compound & system & theory & remark & average bond length for the stretching mode [angstrom] & Cartesian interatomic force constant along the bond [eV/Å²] & HB length (H...O) [angstrom] \\
\hline
hydroxylated monoclinic HfO$_{2}$($\bar{1}$11) slab carrying 2.3 bridging and 2.3 terminal OH groups per square nanometer & band of the O-H stretch of hydrogen-bonded OH bonded to two Hf (the lower in wavenumber of 2 such; one mode per cell) at the reacting site after the step O-H* + HfI4 → O-HfI3* + HI, 1.3 nm² cell & r2SCAN+rVV10 & the product may have lower forms & 1.005 & 31.1 & 1.65 \\